Simulation summary

monoclinic Li₄SiGeO₆(010) surface [Cm], film 4.7 angstroms in thickness by DFT (PBEsol) → mean nearest-neighbor separation 1.740 Å, slab thickness between the outermost nuclei 3.079 Å, minimum interatomic distance 1.606 Å
beta-Sn [I41/amd], (100) surface, 11.9 Å film by DFT (PBE) → mean nearest-neighbor separation 3.009 Å, slab thickness between the outermost nuclei 8.943 Å, minimum interatomic distance 3.009 Å